First-principles data

SevenNet-l3i5 (machine-learned potential) predicts that Sn5SSe3Te (R3m, rhombohedral) (+1.5% uniaxial strain along [0001]) has a lowest optical phonon at the zone centre (negative if imaginary) of 30.56 cm⁻¹.

PBEsol gives Al3GaInP5 (Imm2, orthorhombic) a lowest optical phonon at the zone centre (negative if imaginary) of 63.67 cm⁻¹, a mean electronic relative permittivity of 9.249 and a long-wavelength refractive index (mean over directions) of 3.041.